Simulation summary

compound  space group  theory  bulk modulus B0 [GPa]  observed
Pd4ZnAlI  P4/mmm, No. 123  DFT (r2SCAN)  79  -
NbF4  I4/mmm, No. 139  r²SCAN+rVV10  59  -
FeGa  Pmna, No. 53  DFT (r2SCAN)  135  -
Ni3PdB2  Fmm2  DFT (r2SCAN)  253  -
KPb2BiSe2S2  R-3m  DFT (r2SCAN)  41  -
PtGe3O8  P-421m  DFT-PBEsol  239  -
Ti3VRe2O  Fd-3m, No. 227  DFT (r2SCAN)  229  -
KAc2SbTe2  P-3m1  r²SCAN+rVV10  32  -
Sr2CaCd2As2Se2  R-3m, No. 166  r²SCAN+rVV10  52  -
Ag2AuSn  Pmmn  DFT-PBEsol  108  -
GeB2O4  Ama2, No. 40  DFT (r2SCAN)  152  -
NaCu2Ta4O12  Pmmn  DFT (r2SCAN)  195  -
HoRh2P2  I4/mmm, No. 139  DFT (r2SCAN)  175  -
TlTaF6  R-3m, No. 166  DFT (r2SCAN)  21  -
AgNbO3  C2/m, No. 12  DFT (r2SCAN)  66  -
Co2TaSbO6  P21  r²SCAN+U+rVV10  161  -
Li2Al2GeTe6  I-42d, No. 122  r²SCAN+rVV10  31  -
MgAlSbSe  R3m, No. 160  r²SCAN+rVV10  52  -
SrZr4SbN2  Cmcm  DFT (r2SCAN)  97  -
Mn2InTaO6  R3  r²SCAN+U  176  -
KYMgSeS2  R3m  DFT (r2SCAN)  47  -
Zr6Nb2C7  P4332  DFT (r2SCAN)  218  -
Ni2Au3Zn2Ga  P4/nmm, No. 129  DFT (r2SCAN)  152  -
Tl4Zr3O12  P-1  DFT (r2SCAN)  140  -
Sc2TaRe3  R-3m  DFT (r2SCAN)  209  -
Mg8Co3Mn3O16  C2/m, No. 12  r²SCAN+U  155  -
Ga2O3  P-3m1, No. 164  r²SCAN+rVV10  99  Ga2O3 (β, C2/m): bulk modulus 202 GPa
CuAg3Au3Ga2  P-62m, No. 189  DFT (r2SCAN)  119  -
Ba5Sn2O9  C2/m, No. 12  DFT (r2SCAN)  101  -
LiMgInTe3  Cc, No. 9  DFT (r2SCAN)  28  -
NaBa12Ag6  Im-3, No. 204  DFT (r2SCAN)  12  -
MgCd3Sb8Si2Br16  P3m1, No. 156  r²SCAN+rVV10  15  -